Computed values

compound, case, functional, remark, result
"NH3 adsorbed on Si(111), with one F on each top Si atom", "coverage 0.87 per nm², intact", CCSD(T)-corrected RPA+rSE//r2SCAN+rVV10, not checked against measurements; an idealized termination, adsorption energy (negative if bound) -0.33 eV
hexafluoroacetylacetone (enol) adsorbed on amorphous SiO2 with 4.1 OH per nm², "not dissociated, surface concentration 0.69E14 cm-2", ωB97M-V//r2SCAN+rVV10, "the same calculation in r2SCAN+rVV10 missed its lab check; one small patch, and a learned potential made the glass; the surface is metastable, as it has a lower form", adsorption energy (negative if bound) -0.91 eV
CH2F2 adsorbed on bare Ru(0001), "coverage 0.99 per nm², intact", r2SCAN+rVV10, this method missed its lab check, adsorption energy (negative if bound) -0.36 eV
atomic F adsorbed on Si-terminated tetragonal MoSi2(112) precovered with 12.1 F per nm², 1.24 nm² cell, rev-vdW-DF2, "this method missed its lab check on clean surfaces; the surface itself rearranges; the layer rearranges into a higher form than its reference, and a lower one may exist; may include a further rebuilding of the surface", adsorption energy (negative if bound) -4.76 eV; change in adsorption energy from the clean surface (positive if weaker) 0.86 eV
"BuSH adsorbed on hydroxylated anatase TiO2(001), with 4.7 terminal OH per nm²", "coverage 0.78 per nm², intact", ωB97M-V//r2SCAN+rVV10, not checked against measurements; the real surface's reconstruction is left out, adsorption energy (negative if bound) -0.74 eV
"AlMe2Cl adsorbed on fluorinated wurtzite ZnO(10-10), with 11.9 F per nm²", "coverage 0.75 per nm², intact", RPA+rSE@PBEsol//r2SCAN+rVV10, "not checked against measurements; counts from the monomer, though the vapour can be largely dimers; the surface is metastable, as it has a lower form; at best metastable, as a reacted form is lower in r2SCAN+rVV10; a bond of the surface opens", adsorption energy (negative if bound) -1.87 eV
CO adsorbed on hydroxylated monoclinic HfO2(-111) with 2.3 × 10¹⁴ terminal and 2.3 × 10¹⁴ bridging OH per cm², "not dissociated, surface concentration 0.76E14 cm-2", RPBE-D3//r2SCAN+rVV10, not checked against measurements, adsorption energy (negative if bound) -0.44 eV
HfI3 adsorbate on the Si termination of HfSi(210) (axis convention b < c < a), -, rev-vdW-DF2, this method missed its lab check, "adsorption energy (negative if bound) -4.46 eV; formation energy (against Hf(s), HI(g) and H2(g)) -6.53 eV"
"W(CO)6 on a clean germanium (100) surface, p(2×2) reconstruction with asymmetric (buckled) dimers", "not dissociated, surface concentration 0.78E14 cm-2", HSE06-D3//r2SCAN+rVV10, "the same calculation in r2SCAN+rVV10 missed its lab check; at best metastable, as a reacted form is lower in r2SCAN+rVV10", adsorption energy (negative if bound) -0.70 eV
AlEt3 adsorbed on amorphous Al2O3 with 7.2 OH per nm², "not dissociated, surface concentration 0.90E14 cm-2", HSE06-D3//r2SCAN+rVV10, "not checked against measurements; one small patch, and a learned potential made the glass; counts from the monomer, though the vapour can be largely dimers; the surface is metastable, as it has a lower form", adsorption energy (negative if bound) -2.06 eV
HCOOH/Ir(111) adsorption system, -, r2SCAN+rVV10//rev-vdW-DF2, the same calculation in rev-vdW-DF2 missed its lab check, "adsorption energy (negative if bound) -0.96 eV; formation energy (against H2O(g), CH4(g) and H2(g)) 1.29 eV"
CH3CH2CH3 adsorbed on Si-terminated NbSi2(10-12), -, r2SCAN+rVV10//rev-vdW-DF2, the same calculation in rev-vdW-DF2 missed its lab check, adsorption energy (negative if bound) -0.31 eV; formation energy (against CH4(g) and H2(g)) 1.20 eV
clean amorphous InGaZnO4 with adsorbed W(CO)6, "not dissociated, surface concentration 0.86E14 cm-2", HSE06-D3//r2SCAN+rVV10, "not checked against measurements; one small patch, and a learned potential made the glass; a bond of the surface opens", adsorption energy (negative if bound) -1.44 eV
H2S adsorption complex on clean Al(111), "not dissociated, surface concentration 0.91E14 cm-2", r2SCAN+rVV10, this method missed its lab check, adsorption energy (negative if bound) -0.29 eV
Al(iPr-amd)(CH3)2(ads) on CoAl(110) (Al/Co surface plane), "iPr-amd: N,N'-diisopropylacetamidinate", rev-vdW-DF2, this method missed its lab check, "adsorption energy (negative if bound) -1.36 eV; formation energy (against Al(s), CH4(g), NH3(g) and H2(g)) 5.31 eV"
TiCl4 adsorbed on a free monolayer of h-BN, "coverage 0.74 per nm², intact", CCSD(T)-corrected RPA+rSE//r2SCAN+rVV10, not checked against measurements, adsorption energy (negative if bound) -0.38 eV
IrCl(CO)3(ads) on IrSi(011) (b < a < c setting) with outermost Si layer, -, optB88-vdW//rev-vdW-DF2, "the same calculation in rev-vdW-DF2 missed its lab check; some starts fell apart, so it may be short-lived", "adsorption energy (negative if bound) -2.88 eV; formation energy (against Ir(s), CH4(g), H2O(g), HCl(g) and H2(g)) 3.04 eV"
CpH adsorbed on Sc/Si-terminated ScSi(010) (axes c < a < b), -, r2SCAN+rVV10//rev-vdW-DF2, the same calculation in rev-vdW-DF2 missed its lab check, adsorption energy (negative if bound) -1.50 eV; formation energy (against CH4(g) and H2(g)) 5.27 eV
HfCl4 adsorption complex on clean Pt(111), "not dissociated, surface concentration 0.94E14 cm-2", rev-vdW-DF2, the same calculation in r2SCAN+rVV10 missed its lab check, adsorption energy (negative if bound) -1.57 eV
CH3CCH/Mo(110) adsorption system, -, rev-vdW-DF2, this method missed its lab check, adsorption energy (negative if bound) -4.03 eV; formation energy (against CH4(g) and H2(g)) 0.81 eV
SiHF3 adsorbed on Ni/Si-terminated NiSi(111), -, rev-vdW-DF2, this method missed its lab check, "adsorption energy (negative if bound) -0.24 eV; formation energy (against HF(g), SiH4(g) and H2(g)) -4.15 eV"
adsorbed CO2 on the Si-terminated (011) surface of MnP-type RhSi (axis convention b < a < c), -, r2SCAN+rVV10//rev-vdW-DF2, the same calculation in rev-vdW-DF2 missed its lab check, "adsorption energy (negative if bound) -0.91 eV; formation energy (against H2O(g), CH4(g) and H2(g)) 1.41 eV"
Mo(CO)6 on beta-Si3N4 (0001) having 6.0 NH2/nm² plus 6.0 NH/nm², "not dissociated, surface concentration 0.67E14 cm-2", ωB97M-V//r2SCAN+rVV10, not checked against measurements, adsorption energy (negative if bound) -0.44 eV
"Ru(EtCp)2 adsorbed on diamond(100)-(2×1), with one H on each dimer atom", "not dissociated, surface concentration 0.99E14 cm-2", ωB97M-V//r2SCAN+rVV10, not checked against measurements, adsorption energy (negative if bound) -0.95 eV